DFT results

r2SCAN+rVV10 predicts that the (11-2) facet of Ba4Sb2Te [No. 9] (remark: may be polar) has a surface formation energy of 0.65 J m-2.